First-principles data

According to DD-PBE0 on HSE06 geometries, a Si vacancy complexed with substitutional vanadium on the Si site in 4H-SiC (4H polytype, charge -1, spin 1, on the hexagonal site of Si and the quasi-cubic site of Si, about Cs symmetry, nucleus: V with 4 C at 1.77 to 2.01 Å, part of the defect, 3.1 Å from the atom with the most spin) (remark: not checked against measurements) has a ⁵¹V quadrupolar coupling constant of 6.96 MHz.